Simulation summary

tetragonal YOI (P4/nmm)
functional: DFT-r2SCAN
shear modulus G: 19 GPa
Young's modulus: 46 GPa

ReCo8 (I4/mmm)
functional: DFT-r2SCAN
magnetic moment: 1.63 μB per atom

HfNbSb (I4/mmm)
functional: DFT-r2SCAN
cell volume per atom: 20.9 Å³ per atom

Ag2HgSnSe2S2 (C2), (100) surface
functional: r2SCAN+rVV10
VBM depth below vacuum: 5.40 eV

rhombohedral GaS (R-3m)
functional: the study of doping limits (r2SCAN+rVV10, against HSE06's band edges)
p-type doping limit above the VBM: -0.46 eV
n-type doping limit (E_CBM − EF): -0.01 eV
higher of the two doping limits, each measured into the gap from its band edge: -0.01 eV

orthorhombic LiNiSn(100) slab (Pmmn), non-spin-polarized
functional: DFT-r2SCAN
surface energy: 0.69 J/m²

monoclinic NaBeAlTe3 (Cc)
functional: DFT-HSE06
calculated Eg (direct): 3.25 eV
calculated band gap with SOC: 2.86 eV

cubic Mg4N2S (Fd-3m)
functional: r2SCAN+rVV10
bulk elastic modulus: 99 GPa